DFT results

Crystal & Space group & System & Theory & Remark & Result \\
\hline
a-InGaZnO (In:Ga:Zn = 5:1:6) & - & In atom (bonded to 4 O at 2.03 to 2.10 Å), defect-free, quenched sample 2 & r2SCAN & such values missed their lab check, which had only other elements; a learned potential made the glass & ¹¹⁵In NQCC (C_Q) -173 MHz; ηQ 0.34 \\
reaction Ru(cymene)(chd)(g) + 7 HCOOH(g) → Ru(s) + 14 CO(g) + 9 CH4(g) & - & chd: 1,3-cyclohexadiene, cymene: p-cymene & rev-vdW-DF2 & this method missed its lab check, putting depositions too far uphill & ΔEel for the reaction 8.87 eV; Gibbs reaction energy at 200 °C, all gases at 1 bar each -3.47 eV; Gibbs reaction energy at 300 °C, all gases at 1 bar each -5.74 eV; Gibbs reaction energy at 400 °C, all gases at 1 bar each -7.99 eV \\
a-InGaZnO (In:Ga:Zn = 2:1:2) & - & O atom (bonded to 1 In, 1 Ga and 1 Zn at 1.83 to 2.14 Å), defect-free, quenched sample 2 & LAK on r2SCAN geometries & such values missed their lab check; a learned potential made the glass & ¹⁷O quadrupolar coupling constant C_Q -3.21 MHz \\
Ca2MgPt2 & Immm & r2SCAN structure, axes a < b < c & HSE06 + Boltzmann transport with a constant relaxation time & the same calculation in r2SCAN missed its lab check on Hall coefficients for a constant mean free path; a component's sign depends on the scattering that is assumed & ordinary low-field Hall coefficient RH for B ∥ a at 295 K (negative for electrons) -0.998 ×10⁻¹⁰ m³/C; initial slope dρ_H/dB of the ordinary Hall resistivity for B ∥ b at 295 K (negative if electron-like) -1.56 ×10⁻¹⁰ m³/C; low-field ordinary Hall coefficient RH at 295 K for B ∥ c -0.523 ×10⁻¹⁰ m³/C; low-field ordinary Hall constant at 295 K, averaged over field directions (positive if hole-like) -1.03 ×10⁻¹⁰ m³/C \\
Si-terminated fluorite NiSi2(111) / about 10 Å of melt-quenched TaN / Si-terminated fluorite NiSi2(111) junction & - & the lowest in energy of 3 small samples, listed from the bottom up, close-packed rows parallel, the two leads twinned & r2SCAN & a learned potential made the glass & ⟨q_Bader⟩ of interlayer Ta 1.77 e; ⟨q_Bader⟩ of interlayer N -1.69 e \\
Cl substituting for one Rh atom at a depth of 5.2 Å in Rh(110) & - & - & r2SCAN+rVV10 on rescaled rev-vdW-DF2 geometries & the same calculation in rev-vdW-DF2 missed its lab check on pure metals & E_f(Cl_Rh) vs. HCl(g) − 0.5 H2(g) and solid Rh 3.46 eV \\
one Mg atom on free-standing graphene with a single C vacancy whose 3 rim atoms are replaced by N & - & - & rev-vdW-DF2 on r2SCAN+rVV10 geometries & the same calculation in r2SCAN+rVV10 missed its lab check & Eb at the lowest-energy site, relative to the free atom (positive = bound) 3.39 eV; saddle-point energy for passing through, measured from the free-atom limit -1.28 eV; most favourable site energy, adatom on the perfect sheet taken as zero -3.24 eV; ΔETS for passing through the sheet (ref. adatom on pristine sheet) -1.13 eV \\
tetragonal (P42/nmc) Hf0.5Zr0.5O2 with Gd on 6.25% of the cation sites and compensating vacancies on 1.56% of the O sites & - & clamped to the polar phase's (111) plane at +1% biaxial strain, in its own lowest orientation, one quasi-random Hf15Zr15Gd2O63 cell & r2SCAN+rVV10 & the tetragonal cell is distorted, and is tetragonal only on average & O effective coordination number 3.3; average bond distance of O to its bonded neighbors 2.150 Å \\
pristine Ag(111) & - & ordered monolayer of the thiol C10H5F17S (R-SH → RS* + ½ H2, R = 1H,1H,2H,2H-perfluorodecyl), 2.78 molecules per nm², 1 per cell & optB88-vdW on rev-vdW-DF2 geometries & not checked against measurements; noisy by about 0.05 eV & surface work function prior to functionalisation 4.79 eV \\
ligand redistribution MoO2Cl2(g) + SiH(CH3)3(g) → MoH(O)2Cl(g) + SiCl(CH3)3(g) & - & - & CCSD(T)//ωB97X-D3(BJ) & not checked against measurements; its basis overbinds saddles with such heavy atoms, so the barrier is probably too low & activation enthalpy at 298 K relative to the separated reactants on the singlet surface 76.1 kJ mol⁻¹ \\
amorphous SiO2 with 4.1 Si-CH3 per nm² & - & etch step (*O)3Si(CH3) + H2O(g) → (*O)2Si(CH3)(OH) + *OH (H2O breaking the Si-O back bond), at the Si that starts bonded to O at 1.62, O at 1.64, O at 1.67 and C at 1.85 Å, whose 1.62 Å bond breaks, 1.45 nm² cell & HSE06-D3(BJ)//r2SCAN+rVV10 & may include the release of crowding strain; one patch of a glass that a learned potential made; one site of one small amorphous model & calculated HOMO–LUMO gap of the thin slab with the reaction products adsorbed, including surface states 6.85 eV \\
m-ZrO2 (111) slab in vacuum (P21/c, 8 cation layers) & - & bare & one-shot HSE06 on r2SCAN+rVV10 orbitals and geometries & this method missed its lab check; the k-mesh can miss a band edge & ionisation potential from the bulk valence band maximum averaged over the two faces 7.96 eV \\
Ge(100)-(2×1)-H with singly H-terminated dimer atoms & - & reaction Ge-H* + ZnEt2 → Ge-ZnEt* + C2H6 (ligand exchange on a hydrogen-ended surface), 1.28 nm² cell & HSE06-D3(BJ)//r2SCAN+rVV10 & not checked against measurements & reactant adsorption energy (negative if bound) -0.69 eV; energy of reaction between isolated reactants and isolated products -1.44 eV; reaction energy to the adsorbed product state, referenced to the separated reactants, before desorption -1.68 eV; ΔE_des of the gaseous product 0.24 eV \\
H-terminated Si(001)-(2×1) under +1.5% biaxial strain & - & reaction H* + H* → H2(g) (recombinative desorption) at the two atoms of one dimer (Si-H and Si-H), 2.44 nm² cell & r2SCAN+rVV10 & not checked against measurements & energy change of reaction, final state = separated products 2.21 eV; ΔE(ads. products), pre-desorption reaction energy 2.17 eV; ΔE_des of the gaseous product 0.04 eV \\
gas-phase dissociative electron attachment e⁻ + SiH(NHtBu) → SiH⁻ + NHtBu & - & - & PBE0-D3(BJ)//ωB97X-D3(BJ) & not checked against measurements & thermodynamic energy threshold E_thr at 0 K 2.87 eV \\
low-density a-InGaZnO4 (ρ = 5.24 g/cm³) & - & Ga atom (neighbours O at 1.80, 1.86 and 1.88 Å; H at 1.64 Å; nearest metal Zn at 2.98 Å; 1.64 Å from the defect) at an O vacancy holding two H (charge +2; as one H on metal and a hydroxyl; the missing O was bonded to 2 Ga and 1 Zn; nearest metals Ga at 1.7 Å, Ga at 1.9 Å, In at 4.0 Å, Ga at 4.0 Å and Zn at 4.2 Å) & LAK ΔSCF on r2SCAN geometries & not checked against measurements; a learned potential made the glass; without the cell's charged background, about 0.2 eV higher per unit of positive charge & core-electron binding energy shift ΔCEBE of Ga 2p from the Ga mean in the defect-free film 0.15 eV \\
MoO2 adsorbed on the Si-terminated Mo3Si(110) surface & - & - & RPBE//rev-vdW-DF2 & the same calculation in rev-vdW-DF2 missed its lab check on binding energies & Gibbs free energy change on adsorption (harmonic) at 200 °C and 10 Pa -3.20 eV; Gibbs free energy change on adsorption (harmonic) at 300 °C and 10 Pa -2.91 eV; Gibbs free energy change on adsorption (harmonic) at 400 °C and 10 Pa -2.62 eV \\
single Ti adatom on a free-standing pristine hexagonal SiO2 bilayer & - & - & r2SCAN+rVV10 & not checked against measurements & barrier to cross the sheet from its landing position 0.53 eV \\
clean TiN(100) & - & surface Ti atom (bonded to 5 N, and to Cl of the adsorbate; 0.1 Å below the adsorbate-free surface's top heavy atom; one of 4 alike) beside intact adsorbed SiCl4, coverage 0.86 per nm² & r2SCAN+rVV10 & at best metastable, as a reacted form is lower & Ti-N bond length (min) 2.01 Å; distance from Ti to its farthest bonded N neighbor 2.27 Å; distance from surface Ti to the bonded Cl atom of the adsorbate 2.60 Å \\
Cu Σ5 (001) twist GB (fcc) with Ru & - & one solute atom per 0.64 nm² & RPBE & only its sign in r2SCAN was checked against measurements & Δ(2γ_int) per solute atom in the Rice-Wang model, solute in the as-cleaved position (negative = embrittling) 0.73 eV \\
beta-gallia & C2/m & N_i defect, net spin 1 μB at charge +4 and 0 μB at charge +3 & r2SCAN & the same atoms are lower as another defect; one charge would lose its carrier to a band; such energies were too low in their lab check & Eem for electron capture at q = +4 (vertical, if radiative) 1.59 eV \\
transition state for the gas-phase silylation reaction Si(CH3)4 + SiH4 → CH3Si(CH3)2SiH3 + CH4 & - & singlet path & ωB97X-D3(BJ) & - & imaginary frequency magnitude 1062 cm⁻¹; additional inter-reactant Si–H bond distance 1.71 Å; Si-H Mayer bond order (extra bond between the reactants) 0.28; Hirshfeld partial charge summed over the first reactant's atoms 0.22 e \\
gaseous Nb(OH)3 & - & name: trihydroxoniobium & PBE0-D3(BJ)//ωB97X-D3(BJ) & not checked against measurements; a ground state's spin is unsure & ionisation energy (vertical) 6.21 eV; adiabatic ionisation energy 6.13 eV; electron affinity E(optimized neutral) − E(optimized anion) 0.49 eV \\
amorphous Hf2Si2O5N2 & - & reaction Hf-N + H2O → Hf-OH + H-N of one molecule with one Hf-N bond, at one 2.08 Å bond picked for a low transition state and for a low product, with the attacked Hf bonded to 3 N and 2 O, and the leaving N to 1 Si and 2 Hf at angles of 97° and 117° to the bond, at the transition state & r2SCAN+rVV10 & a learned potential made the glass; other bonds change too; the attacked bond doesn't fully break & q_Bader(attacked Hf) 2.46 e; Bader charge on the leaving N atom -1.94 e; Bader charge of the molecule-derived O -1.32 e; Bader charge on the transferred H atom 0.54 e \\
gaseous SiBr(NMe2)2 & - & name: bromobis(dimethylamido)silicon & ωB97M-V//ωB97X-D3(BJ) & - & Si 3p contribution to the orbital occupied by the extra electron at the optimized anion geometry 34 %; Si 3s contribution to the orbital occupied by the extra electron at the optimized anion geometry 23 %; Br 4p contribution to the orbital occupied by the extra electron at the optimized anion geometry 18 %; N 2p contribution to the orbital occupied by the extra electron at the optimized anion geometry 15 %; r.m.s. radius of the attached electron's orbital in the geometry-optimised anion 2.1 Å \\
ZrSi2 & Cmcm & r2SCAN structure, axes c < a < b & HSE06 & - & specific Sharvin conductance, (111) plane 0.341 ×10¹⁵ S/m² \\
reaction AlF2Cl(g) → AlF2(g) + Cl(g) & - & - & ωB97M-V//ωB97X-D3(BJ) & not checked against measurements & bond dissociation energy at 0 K 5.05 eV \\
gas-phase reaction HN(CH3)2 + Si(NH2)4 → NH3 + Si(NH2)3(N(CH3)2) & - & second reactant: a molecular model of an amino group; surface modeled: silicon nitride & ωB97X-D3(BJ) & - & entropy of activation at 298 K and 1 bar (singlet pathway, from separated reactants) -177.7 J/(mol K); ΔE_ZPE (singlet TS minus separated reactants) -3.4 kJ mol⁻¹ \\
surface-fluorinated bixbyite Y2O3(111) (F coverage: 3.1 atoms/nm²) & - & reaction Y(acac)* + F* + Sn(acac)2(g) → Y(acac)2* + SnF(acac)(g) at a top Y atom (originally bonded to 3 O and 3 F), 1.94 nm² cell & r2SCAN+rVV10 & not checked against measurements; a state may be metastable & ΔE_uptake of the ligand -0.01 eV \\
the gas-phase dissociative electron attachment e⁻ + GeCl3(OMe) → GeCl2(OMe) + Cl⁻ & - & - & ωB97M-V//ωB97X-D3(BJ) & not checked against measurements & thermodynamic energy threshold E_thr at 0 K 0.29 eV \\
Ti2P & P-62m & r2SCAN structure & r2SCAN + Boltzmann transport with a constant mean free path & this method missed its lab check & effective carrier density derived from the magnitude of the averaged Hall coefficient at 295 K 1.68 ×10²² cm⁻³; Hall mobility at 295 K divided by the mean free path in nm 1.82 cm2/V·s \\
gaseous AlFCl2⁺ & - & doublet, cation of: dichlorofluoroaluminium & ωB97X-D3(BJ) & - & vibrational wavenumber in the harmonic approximation (mode 1 out of 6, lowest first) 145 cm⁻¹; vibrational wavenumber in the harmonic approximation (mode 2 out of 6, lowest first) 178 cm⁻¹; vibrational wavenumber in the harmonic approximation (mode 3 out of 6, lowest first) 194 cm⁻¹; vibrational wavenumber in the harmonic approximation (mode 4 out of 6, lowest first) 413 cm⁻¹; vibrational wavenumber in the harmonic approximation (mode 5 out of 6, lowest first) 469 cm⁻¹; vibrational wavenumber in the harmonic approximation (mode 6 out of 6, lowest first) 1003 cm⁻¹ \\